- manganese oxide MnO (space group Pca2$_{1}$, no. 29), transition: Néel: HSE06 fit to orders, Monte Carlo Néel temperature by the fit to orders in HSE06 195 K; vs measured: MnO (Fm-3m): Néel temperature = 122 K (susceptibility maximum)
- HfZrSnO5 (space group P21/c): r²SCAN+rVV10 calculated band gap 2.48 eV
- copper cobalt scandium fluoride CuCoScF$_{7}$ (space group Cmc2$_{1}$, no. 36): r²SCAN+U largest atomic moment 2.56 μB, magnetisation 0.00 T, lead of parallel spins over the best other order -1 meV per magnetic atom
- silver gallium sulfide AgGaS$_{2}$ (space group R-3m, no. 166), (01-15) surface: GGA-PBEsol (remark: perhaps lowered by a distortion) surface energy 0.31 J/m2
- intermetallic Mn$_{4}$Ir$_{2}$Pd$_{5}$Cu (space group P4/mmm, no. 123): r2SCAN meta-GGA volume 14.2 Å³/atom
- intermetallic BaSrAg$_{2}$Bi$_{2}$ (space group Pnnm, no. 58): r²SCAN+rVV10 net moment 0.00 μB/atom
- MgNb3O6 (space group P6322): r2SCAN meta-GGA shear modulus 83 GPa, Young's modulus 210 GPa
- Sc$_{5}$C$_{3}$As (space group Pbam, no. 55): r2SCAN meta-GGA energy of formation -0.84 eV/atom
- HfWO5 (space group P-1): r²SCAN+rVV10 energy of formation -2.96 eV/atom
- AgMn2AlTe4 (space group I-42m), (111) surface: r²SCAN+rVV10 surface energy 0.54 J/m2
- intermetallic MnRu$_{3}$ (space group Pm-3m, no. 221), double counting: fixed, bands: pbesol, kelvin: 600: PBEsol+DMFT at 600 K with a fixed double counting magnetic ions' share of the states at the poorer edge of the gap by DMFT, taken as 0 if there is no gap or a wide band sets it 0.00 %
- titanium manganese nitride Ti$_{5}$Mn$_{7}$N$_{2}$ (space group I-4m2, no. 119): r2SCAN meta-GGA volume 12.8 Å³/atom
- BeGeN2 (space group Pna21): AFQMC on cohesion (against r²SCAN) correction by AFQMC to the cohesive energy 0.03 eV per atom
- zirconium titanium chromium germanide ZrTiCr$_{2}$Ge$_{2}$ (space group P2$_{1}$/m, no. 11), (10-1) surface: r2SCAN meta-GGA work function 3.73 eV
- intermetallic MnFeCo (space group P-3m1, no. 164), double counting: fixed, kelvin: 600: r²SCAN+DMFT at 600 K with a fixed double counting magnetic ions' share of the states at the poorer edge of the gap by DMFT, taken as 0 if there is no gap or a wide band sets it 0.00 %
- cobalt aluminum silicide Co$_{2}$Al$_{2}$Si$_{3}$ (space group P-1, no. 2): r2SCAN meta-GGA volume 14.2 Å³/atom
- tungsten nickel carbide W$_{2}$NiC$_{2}$ (space group P6$_{3}$/mmc, no. 194): r2SCAN meta-GGA energy of formation 0.14 eV/atom
- CuTe2F (space group P21/c): optB86b-vdW density 5.82 g/cm³, energy above competing phases 136 meV/atom
- cubic perovskite MoBaO$_{3}$ (space group Pm-3m, no. 221), (110) surface: r2SCAN meta-GGA surface energy 1.40 J/m2
- Ti$_{2}$SiS$_{5}$ (space group P-1, no. 2): r²SCAN+rVV10 density 3.15 g/cm³, energy above competing phases 90 meV/atom, cohesive energy 4.99 eV/atom
- copper platinum scandium oxide CuPt$_{2}$ScO$_{6}$ (space group P-1, no. 2): r2SCAN meta-GGA density 8.85 g/cm³, energy above competing phases 19 meV/atom, cohesive energy 5.10 eV/atom
- gold scandium oxide AuScO (space group Pbam, no. 55): r2SCAN meta-GGA energy of formation -2.36 eV/atom
- erbium manganese oxide Er$_{8}$Mn$_{7}$O$_{24}$ (space group P-1, no. 2): r²SCAN+U density 8.17 g/cm³, energy above competing phases 36 meV/atom, states at Fermi level 0.06 per eV per atom
- gold gallium telluride AuGaTe$_{2}$ (space group I-42m, no. 121): r²SCANh calculated least direct gap 1.29 eV, calculated band gap with spin-orbit coupling 1.16 eV, density 6.70 g/cm³, energy above competing phases 44 meV/atom